DFT results

RPBE at r²SCAN's lattice run on cubic C (Fd3̄m, cubic), O–N complex (O_{C}–N_{C}), Cs-symmetric defect, net charge 0 finished: average distance between the defect O atom and 2 neighboring C atoms = 1.411 Å, average distance between the defect N atom and 3 neighboring C atoms = 1.451 Å